DFT results

formula; space group; case; method; remark; result
CaMg4Sn3; P4/mmm; Cd substituting for Mg, 12.5% Cd; DFT (PBEsol); -; near-Fermi-level density of states (DOS, window half-width ≈ 0.4 eV) 0.289 states/eV per atom
B2CoNi; No. 12; -; DFT (r2SCAN); -; computed energy band gap 0.00 eV
SnTiZr; -; (001)-oriented slab, ≈8-Å-thick layer with the outermost Sn substituted by Si, indices in the ordered crystal's lattice basis; DFT (LDA); -; work function 3.78 eV
C2Mg; No. 136; -; rVV10; -; "computed largest gap near E_F 2.636 eV; computed energy of the lowest unoccupied state relative to the highest occupied state 2.636 eV"
HfN2Sc; No. 123; -; OFR2; doubtful: it includes the strain energy of another functional's geometry; ΔE_f -2.16 eV per atom
Lu2Te3; Fddd; (010) surface, 11.9 Å film; DFT (PBEsol); -; E_vac − E_VBM 5.00 eV
Co3Fe2PdPt; No. 8; -; EAM (force field); -; volume 12.2 Å³ per atom
AuLaS2; No. 57; Cu_{i}^{0} center, relative to the pure elements, supercell of 32 atoms; MACE-MPA-0 (machine-learned potential); -; E_f 0.68 eV